Relaxed structures from a DFT study of Pt(MeCp)Me3 adsorbed on Si(100)-(2×1), with one F on each dimer atom

They can include metastable forms and reference structures, such as a clean host or a free molecule. Learned potentials proposed many of the starting structures, and made any amorphous part.

A slab (C9F8H32PtSi56), relaxed in r2SCAN+rVV10 with the first 32 atoms held:
106
Lattice="10.8715 0 0 0 10.8715 0 0 0 31" pbc="T T F"
H 0.805 0.805 5.004
H 6.24 0.804 5
H 1.912 1.912 5.004
H 7.35 1.914 5
H 3.523 3.523 5.004
H 8.957 3.522 5
H 4.63 4.63 5.004
H 10.068 4.632 5
H 0.804 6.24 5
H 6.241 6.241 5.004
H 7.348 7.348 5.004
H 1.914 7.35 5
H 3.522 8.957 5
H 8.959 8.959 5.004
H 4.632 10.068 5
H 10.066 10.066 5.004
Si 0 0 5.927
Si 5.436 0 5.927
Si 2.718 2.718 5.927
Si 8.154 2.718 5.927
Si 0 5.436 5.927
Si 5.436 5.436 5.927
Si 2.718 8.154 5.927
Si 8.154 8.154 5.927
Si 4.077 1.359 7.286
Si 9.513 1.359 7.286
Si 1.359 4.077 7.286
Si 6.795 4.077 7.286
Si 4.077 6.795 7.286
Si 9.513 6.795 7.286
Si 1.359 9.513 7.286
Si 6.795 9.513 7.286
Si 8.133 0.019 8.643
Si 5.456 2.697 8.643
Si 10.854 2.738 8.642
Si 8.176 5.416 8.643
Si 2.697 5.454 8.643
Si 0.02 8.133 8.645
Si 5.416 8.178 8.64
Si 2.738 10.851 8.644
Si 1.359 1.358 9.93
Si 4.074 4.074 9.929
Si 6.799 6.804 9.922
Si 9.51 9.512 9.932
Si 6.794 1.357 10.07
Si 9.519 4.078 10.069
Si 1.359 6.792 10.071
Si 4.077 9.513 10.071
Si 5.435 5.449 11.236
Si 10.867 0.002 11.255
Si 2.718 2.712 11.261
Si 8.154 8.153 11.264
Si 5.434 0 11.466
Si 8.159 2.718 11.453
Si 0.006 5.432 11.471
Si 2.719 8.15 11.461
Si 9.571 1.308 12.731
Si 4.017 1.413 12.737
Si 1.426 4.013 12.738
Si 6.74 4.149 12.69
Si 4.138 6.733 12.723
Si 9.458 6.848 12.737
Si 6.848 9.456 12.735
Si 1.299 9.568 12.718
Si 2.209 0.49 13.937
Si 0.506 2.212 13.946
Si 4.965 3.22 13.912
Si 3.228 4.936 13.945
Si 7.646 5.932 13.93
Si 5.937 7.646 13.935
Si 10.368 8.661 13.932
Si 8.655 10.374 13.932
F 5.541 2.75 15.333
F 2.581 0.028 15.426
F 0.089 2.601 15.443
F 2.758 5.428 15.393
F 8.029 5.516 15.43
F 5.543 8.038 15.44
F 10.76 8.281 15.439
F 8.265 10.769 15.438
H 5.468 0.403 16.273
H 3.445 2.367 16.427
H 5.226 4.777 16.74
H 2.5 3.693 17.162
H 7.236 2.241 17.299
C 5.321 10.87 17.275
C 3.044 2.771 17.363
H 5.944 9.976 17.362
H 4.281 10.56 17.374
H 3.912 5.467 17.721
H 2.356 2.039 17.792
C 4.85 4.916 17.759
C 6.665 2.025 18.189
C 5.699 0.993 18.317
H 5.582 5.494 18.325
Pt 4.626 3.07 18.649
H 2.478 4.522 19.256
C 6.768 2.706 19.447
C 5.179 1.048 19.649
H 7.428 3.53 19.671
C 3.237 4.01 19.846
H 4.442 0.378 20.065
C 5.858 2.096 20.343
H 2.755 3.258 20.472
H 3.749 4.739 20.477
H 5.684 2.392 21.367

A slab (C9F8H32PtSi56), relaxed in r2SCAN+rVV10 with the first 32 atoms held:
106
Lattice="10.8715 0 0 0 10.8715 0 0 0 31" pbc="T T F"
H 0.805 0.805 5.004
H 6.24 0.804 5
H 1.912 1.912 5.004
H 7.35 1.914 5
H 3.523 3.523 5.004
H 8.957 3.522 5
H 4.63 4.63 5.004
H 10.068 4.632 5
H 0.804 6.24 5
H 6.241 6.241 5.004
H 7.348 7.348 5.004
H 1.914 7.35 5
H 3.522 8.957 5
H 8.959 8.959 5.004
H 4.632 10.068 5
H 10.066 10.066 5.004
Si 0 0 5.927
Si 5.436 0 5.927
Si 2.718 2.718 5.927
Si 8.154 2.718 5.927
Si 0 5.436 5.927
Si 5.436 5.436 5.927
Si 2.718 8.154 5.927
Si 8.154 8.154 5.927
Si 4.077 1.359 7.286
Si 9.513 1.359 7.286
Si 1.359 4.077 7.286
Si 6.795 4.077 7.286
Si 4.077 6.795 7.286
Si 9.513 6.795 7.286
Si 1.359 9.513 7.286
Si 6.795 9.513 7.286
Si 8.135 0.016 8.643
Si 5.453 2.699 8.641
Si 10.853 2.74 8.644
Si 8.175 5.418 8.643
Si 2.695 5.455 8.643
Si 0.02 8.131 8.641
Si 5.419 8.173 8.644
Si 2.738 10.854 8.643
Si 1.363 1.364 9.932
Si 4.073 4.075 9.929
Si 6.802 6.797 9.934
Si 9.511 9.502 9.93
Si 6.793 1.358 10.062
Si 9.518 4.084 10.07
Si 1.354 6.791 10.071
Si 4.077 9.513 10.067
Si 5.434 5.436 11.246
Si 0.002 10.865 11.242
Si 2.717 2.723 11.268
Si 8.164 8.145 11.277
Si 8.152 2.721 11.444
Si 5.436 0.001 11.457
Si 0 5.44 11.479
Si 2.715 8.151 11.454
Si 9.565 1.3 12.697
Si 4.026 1.413 12.731
Si 1.418 4.029 12.748
Si 6.737 4.131 12.71
Si 4.131 6.737 12.716
Si 6.848 9.46 12.726
Si 1.302 9.566 12.717
Si 9.463 6.848 12.771
Si 2.216 0.496 13.921
Si 0.501 2.196 13.899
Si 4.944 3.219 13.93
Si 3.238 4.935 13.938
Si 7.628 5.932 13.931
Si 5.93 7.654 13.922
Si 10.37 8.681 13.944
Si 8.652 10.383 13.92
F 2.58 0.114 15.434
F 0.074 2.527 15.406
F 5.359 2.838 15.43
F 2.904 5.352 15.447
F 7.927 5.514 15.449
F 5.542 8.034 15.43
F 8.265 10.798 15.421
F 10.771 8.375 15.463
H 10.744 4.968 15.925
H 8.52 2.647 16.499
C 10.757 5.498 16.884
H 9.972 6.253 16.892
H 0.851 5.988 17.006
H 10.439 0.748 17.113
H 1.412 2.565 17.549
C 8.641 2.839 17.554
H 2.063 4.22 17.627
H 7.449 4.714 17.875
C 10.085 0.758 18.144
C 1.446 3.483 18.14
C 8.067 3.933 18.285
H 9.416 10.774 18.27
Pt 10.385 4.148 18.397
C 9.372 2.027 18.46
H 0.072 0.612 18.802
H 1.887 3.269 19.116
H 1.368 5.845 19.264
C 8.453 3.794 19.638
C 0.366 5.583 19.603
H 10.613 6.478 19.593
C 9.275 2.631 19.755
H 8.198 4.469 20.44
H 0.426 5.189 20.619
H 9.706 2.24 20.664
